{"formula": "near-interface Si dangling bond with one O and two Si back-bonds at SiO2-covered Si0.75Ge0.25(001) strained to Si", "case": "0.7 Å into the Si0.75Ge0.25 from interface 2, total charge +1, reaction: Si-F → bare Si + F in a nearby bond", "xc": "r²SCAN + transition-state theory with a kT/h prefactor", "remark": "one path at one site in one model; more than one step, with one saddle converged; not checked against measurements", "lg k_r at 125 °C, k_r in s⁻¹": -1.6, "lg k_r at 400 °C, k_r in s⁻¹": 4.5}